Computed values

| Compound | Symmetry | System | Functional | Remark | Result | experiment |
|---|---|---|---|---|---|---|
| Na4AuBiS4 | C2/m | - | DFT (PBEsol) | - | mean atomic volume 24.0 Å3/atom | - |
| rutile-type vanadium(II) fluoride | - | (001) biaxial strain, ε_∥ = +1%, ε_⊥ = 0 | DFT (PBEsol) | - | magnetic moment 1.00 μB/atom | - |
| PTeSbSe2 | - | 2D slab, constrained to the PTeAsSe2 lattice | DFT (PBE) | - | calculated lowest direct band-gap energy E_dir 0.438 eV | - |
| Ni2Co2WSi7 | R3m | - | DFT-LDA | - | near-Fermi-level density of states (DOS, window half-width ≈ 0.4 eV) 0.336 states/eV per atom | - |
| LiH (lithium hydride) | Fm-3m | - | DFT (PBEsol) | - | density 0.842 g/cc; mean NN distance 1.987 Å; a 3.973 Å; mean distance d_avg of the 6 nearest atoms from the Li site 1.987 Å | density 0.77 g/cm³ (rock salt, X-ray density), a = 4.1 Å |
| Al4ScLuO8 | C2/m | constrained to the LuScFe4O8 lattice | DFT (PBEsol) | - | mean NN distance 1.913 Å; mean distance d_avg of the 5 nearest atoms from the Al site 1.954 Å | - |
| Zn2TiSnO6 | R3 | on the lattice of Cd2TiSnO6 | DFT (PBE) | - | calculated lowest direct band-gap energy E_dir 2.263 eV | - |
| ordered Zr0.5Ti0.5C | P4/mmm | - | PET-OMAD-S (machine-learned potential) | - | bulk modulus 223 GPa | - |
| BaCsI3 | Pm-3m | - | MS2 | - | calculated lowest direct band-gap energy E_dir 4.409 eV | - |
| NaCl-type silver(I) chloride | - | (111) in-plane biaxial strain of +1.6% | DFT (PBE) | - | electron band mass 0.27 mₑ | unstrained AgCl (Fm-3m): electron mass 0.43 m_e (polaron) |
| AuSi2N3 | Cmc2_1 | (100) in-plane biaxial strain of +2.4% | DFT (PBEsol) | doubtful | hole eff. mass (directional harmonic avg.) 1.076 mₑ | - |
| FeAg2O2 | R-3m | - | DFT (PBE) | - | mean atomic volume 12.5 Å3/atom | - |
| Ni8CoFe2Mn | Pmm2 | -1.2% uniaxial strain parallel to [010] | RPBE | - | magnetic moment 1.32 μB/atom | - |
| α-germanium(IV) nitride | - | (0001) in-plane biaxial strain of -1.6% | DFT (PBEsol) | - | mean atomic volume 12.2 Å3/atom | - |
| ordered Sn0.4Ge0.6Se0.6Te0.4 | R3m | -1.2% uniaxial strain parallel to [010] | HSE06 hybrid DFT | doubtful: the step to a band edge, which was taken from another method's bands, may not hold here | calculated electronic band gap 0.20 eV | - |
| In6AlP5As2 | R3m | +3% biaxial strain in the (0001) plane | DFT (PBEsol) | - | mean atomic volume 26.4 Å3/atom | - |
| GeGa2Te4 | I-4m2 | - | DFT-LDA | doubtful: it includes the strain energy of another functional's geometry | E_f -0.05 eV atom⁻¹ | - |
| AgInSn2 | P-6m2 | -1% uniaxial strain along [11-20] | DFT-LDA | - | uniaxial tensile stress (negative in compression) -0.234 GPa | - |
| HfZrTiS6 | P3m1 | - | DFT-LDA | doubtful: it includes the strain energy of another functional's geometry | E_f -1.60 eV atom⁻¹ | - |
| WTi | Cmmm | (010) biaxial strain, ε_∥ = +3%, ε_⊥ = 0 | PET-OMAD-S (machine-learned potential) | - | lowest ω_opt(Γ) (< 0 if imaginary) 116.0 cm^-1 | - |
| ordered GaSb0.75As0.25 | Cm | (001) in-plane biaxial strain of -1% | DFT (PBE) | - | a 15.84 Å; cell parameter along the b axis 4.266 Å; lattice parameter c 7.458 Å; density 5.326 g/cc; mean NN distance 2.586 Å; shortest Sb nearest-neighbour distance 2.633 Å | - |
| Ga6P5As | P3m1 | - | DFT (PBE) | - | a 3.912 Å; lattice parameter c 19.34 Å; density 4.199 g/cc; mean NN distance 2.397 Å; shortest As nearest-neighbour distance 2.432 Å; maximum first-shell As–neighbour separation r_max 2.486 Å | - |
| CO2 (carbon dioxide) | P4_2/mnm | - | r²SCAN+D4 | doubtful: it includes the strain energy of another functional's geometry | relative energy vs. the P41212 polymorph 1080 meV atom⁻¹ | - |
| Ti2AuYO6 | Pmn2_1 | - | r2SCAN meta-GGA | - | mean atomic volume 11.9 Å3/atom | - |
| CSi3 | R3m | - | DFT (PBEsol) | - | lowest ω_opt(Γ) (< 0 if imaginary) 132.5 cm^-1 | - |
| Cr3VNi2O8 | Cm | - | PBE+U | - | largest on-site spin moment 2.920 μB | - |
| ordered In0.75Ga0.25N | Pm | - | DFT (PBE) | - | density 6.531 g/cc; mean NN distance 2.075 Å; a 5.658 Å; cell parameter along the b axis 3.484 Å; lattice parameter c 6.065 Å; cell angle beta (conventional cell) 90.07 ° | - |
| Mn2NiCd | P4/mmm | - | DFT (PBE) | - | magnetic moment 2.06 μB/atom | - |
| Sb (antimony) | P6_3/mmc | - | DFT-LDA | doubtful | relative energy vs. the R-3m polymorph 195.6 meV atom⁻¹ | - |
| cubic perovskite rubidium zinc fluoride | Pm-3m | (110) in-plane biaxial strain of +1% | DFT (PBEsol) | - | static dielectric constant κ 8.6 | - |
| PtWS2Te2 | Cm | - | DFT (PBEsol) | - | mean distance d_avg of the 6 nearest atoms from the W site 2.568 Å | - |
| ordered W0.5Mo0.5Si2 | P2 | (001) in-plane biaxial strain of -1.5% | DFT (PBEsol) | - | a 4.503 Å; cell parameter along the b axis 7.804 Å; lattice parameter c 6.648 Å; density 8.361 g/cc; mean NN distance 2.562 Å; shortest Si nearest-neighbour distance 2.553 Å | - |